Computed values

anatase-phase TiO2 in which 4 In and 4 Sb replace Ti atoms in a cell of 8 formula units, stress-free I-4m2 cell, most stable atomic arrangement found, axes from the ideal anatase unit cell (a ≤ b) by r2SCAN+rVV10 (remark: this method missed its lab check) → soft-mode frequency along a 250 cm-1, soft-mode frequency along b 250 cm-1, soft-mode frequency along c 232 cm-1, soft-mode share of the ionic permittivity along a 0.60, soft-mode share of the ionic permittivity along b 0.60, soft-mode share of the ionic permittivity along c 0.46
perovskite SrTiO3 with 1 Ba for Sr in 4 formula units, (110) film at +2% biaxial strain, space group Pm, pseudocubic axes a ≤ b by PBEsol (remark: the same calculation in r2SCAN+rVV10 missed its lab check; for one orientation of the dopants; the cell is polar, so this may be a frozen ferroelectric's response; r2SCAN+rVV10 missed a lab check of how strain shifts anatase's soft mode; omits the quantum motion that keeps real SrTiO3 non-polar) → soft-mode frequency along a 87 cm-1, soft-mode frequency along b 87 cm-1, soft-mode frequency along c 87 cm-1, soft-mode share of the ionic permittivity along a 0.13, soft-mode share of the ionic permittivity along b 0.13, soft-mode share of the ionic permittivity along c 0.22
SrTiO3 with the perovskite structure, stress-free R3c crystal, a ≤ b ≤ c along the pseudocubic cell edges by PBEsol (remark: the same calculation in r2SCAN+rVV10 missed its lab check; functionals disagree on whether it's polar; the soft mode is very sensitive to the pseudopotentials; the cell is polar, so this may be a frozen ferroelectric's response; its symmetry isn't settled; omits the quantum motion that keeps real SrTiO3 non-polar) → soft-mode frequency along a 23 cm-1, soft-mode frequency along b 23 cm-1, soft-mode frequency along c 23 cm-1, soft-mode share of the ionic permittivity along a 0.11, soft-mode share of the ionic permittivity along b 0.11, soft-mode share of the ionic permittivity along c 0.44
rutile TiO2 with 1 Sn for Ti in 8 formula units, (101) film clamped to the lattice of SnO2, space group P1, the ideal rutile cell's axes by PBEsol (remark: the same calculation in r2SCAN+rVV10 missed its lab check; for one orientation of the dopants; the cell is polar, so this may be a frozen ferroelectric's response; r2SCAN+rVV10 missed a lab check of how strain shifts anatase's soft mode; undoped rutile TiO2 comes out much too soft) → soft-mode frequency along a 79 cm-1, soft-mode frequency along b 79 cm-1, soft-mode frequency along c 102 cm-1, soft-mode share of the ionic permittivity along a 0.23, soft-mode share of the ionic permittivity along b 0.12, soft-mode share of the ionic permittivity along c 0.42
perovskite DyAlO3, stress-free, space group Pnma, pseudocubic axes a ≤ b ≤ c by LDA (remark: the same calculation in r2SCAN+rVV10 missed its lab check) → soft-mode frequency along a 218 cm-1, soft-mode frequency along b 220 cm-1, soft-mode frequency along c 220 cm-1, soft-mode share of the ionic permittivity along a 0.62, soft-mode share of the ionic permittivity along b 0.32, soft-mode share of the ionic permittivity along c 0.32
superlattice built from repeated rutile TiO2/HfO2 (110) bilayers, fully relaxed P-1 cell, repeat of 2 + 2 cation layers, referred to ideal rutile axes, a no longer than b by r2SCAN+rVV10 (remark: this method missed its lab check; undoped rutile TiO2 comes out much too soft) → soft-mode frequency along a 197 cm-1, soft-mode frequency along b 175 cm-1, soft-mode frequency along c 79 cm-1, soft-mode share of the ionic permittivity along a 0.43, soft-mode share of the ionic permittivity along b 0.14, soft-mode share of the ionic permittivity along c 0.24
vacancy-containing SrTiO3 perovskite (1 Sr-site and 1 O-site vacancy in 4 formula units), lowest-energy config. found, stress = 0, SG Cm, pseudocubic a ≤ b ≤ c by LDA (remark: the same calculation in r2SCAN+rVV10 missed its lab check; functionals disagree on whether it's polar; the cell is polar, so this may be a frozen ferroelectric's response; omits the quantum motion that keeps real SrTiO3 non-polar) → soft-mode frequency along a 237 cm-1, soft-mode frequency along b 222 cm-1, soft-mode frequency along c 49 cm-1, soft-mode share of the ionic permittivity along a 0.33, soft-mode share of the ionic permittivity along b 0.13, soft-mode share of the ionic permittivity along c 0.96
Ba3Hf2O7 (Ruddlesden-Popper), (001) film at +2% biaxial strain, space group Cmcm, the ideal Ruddlesden-Popper cell's axes a ≤ b by LDA (remark: the same calculation in r2SCAN+rVV10 missed its lab check; functionals give different space groups; r2SCAN+rVV10 missed a lab check of how strain shifts anatase's soft mode) → soft-mode frequency along a 77 cm-1, soft-mode frequency along b 77 cm-1, soft-mode frequency along c 122 cm-1, soft-mode share of the ionic permittivity along a 0.47, soft-mode share of the ionic permittivity along b 0.47, soft-mode share of the ionic permittivity along c 0.25